compound  space group  method  result
CaScBi  No. 129  r2SCAN+rVV10  Ca-3d N(EF) per eV per Ca atom 0.40; Sc-3d N(EF) per eV per Sc atom 1.23; Bi-6s N(EF) per eV per Bi atom 0.007; Bi-6p N(EF) per eV per Bi atom 0.089
PuGeON  No. 59  r²SCAN  absolute value of the spin moment μS at the Pu site (SOC included) 3.99 μB; total spin magnetic moment with spin-orbit coupling 4.82 μB per formula unit
Ca6Zn5Ga  No. 65  r²SCAN  resistivity–mean free path product along the worst axis 14.5 ×10⁻¹⁶ Ω m²
CoRu2B2  No. 127  r²SCAN  Co-3d N(EF) per eV per Co atom 0.88; Ru-4d N(EF) per eV per Ru atom 0.72; B-2p N(EF) per eV per B atom 0.087